Calculations on YScAl2N4 (P1) with PBE0 yield a calculated energy gap of 2.87 eV. With PBE0@PBE, we obtain for a 2D form of BiSbO2Br2 a calculated energy gap of 3.35 eV.